Calculated properties

Task: estimate the r²SCAN + spin-orbit coupling result for holes in Ba2YTaO6 in I4/m.
Answer: (S²σ/τ)_max at T = 300 K 35 ×10¹⁰ W/(m K² s), (S²σ/τ)_max at T = 600 K 58 ×10¹⁰ W/(m K² s) and (S²σ/τ)_max at T = 900 K 68 ×10¹⁰ W/(m K² s)

Task: estimate the r²SCAN + spin-orbit coupling result for electrons in MgHg2Se2S in Cmc21 (remark: The undoped crystal's own electrons and holes change the coefficient by 10 μV/K or more up to 10¹⁸ per cm³ at 900 K, and the second set's often at heavier doping and lower temperature too. Those values hang on the gap, and on giving electrons and holes the same relaxation time. r2SCAN usually makes a gap too narrow. HSE06 gives these bands a gap of 1.21 eV).
Answer: (S²σ/τ)_max at T = 300 K 1.3 ×10¹⁰ W/(m K² s), (S²σ/τ)_max at T = 600 K 3.5 ×10¹⁰ W/(m K² s) and (S²σ/τ)_max at T = 900 K 6.3 ×10¹⁰ W/(m K² s)

Q: What does r²SCAN + spin-orbit coupling give for conduction electrons in orthorhombic CdAg₂GeS₄ in Pmn2₁, #31?
A: The (S²σ/τ)_max at T = 300 K is 1.6 ×10¹⁰ W/(m K² s), the (S²σ/τ)_max at T = 600 K is 4.4 ×10¹⁰ W/(m K² s) and the (S²σ/τ)_max at T = 900 K is 7.9 ×10¹⁰ W/(m K² s).

Task: estimate the HSE06 + spin-orbit coupling result for holes in TiTa(PO4)3 in R3c (remark: The holes are so heavy that they may hop rather than move in bands, which the calculation assumes).
Answer: (S²σ/τ)_max at T = 300 K 8.5 ×10¹⁰ W/(m K² s), (S²σ/τ)_max at T = 600 K 10 ×10¹⁰ W/(m K² s) and (S²σ/τ)_max at T = 900 K 11 ×10¹⁰ W/(m K² s)